Calculated properties

At the r2SCAN ΔSCF on r2SCAN+rVV10 geometries level, a surface Pt atom (bonded to 9 Pt, and to O of the adsorbate; level with the adsorbate-free surface's top heavy atom) beside intact adsorbed MeOH on Pt(111) (clean surface) (adsorbed at an areal density of 0.94/nm²) shows a Pt 4f7/2 BE (vs. EF, one-point calibration to experiment) of 70.98 eV, a Pt 4f7/2 core-level shift with respect to the substrate line of -0.08 eV, an initial-state component of the Pt 4f7/2 binding energy shift with respect to the substrate line of -0.05 eV and a Pt 4f7/2 final-state shift vs. the substrate line of -0.03 eV.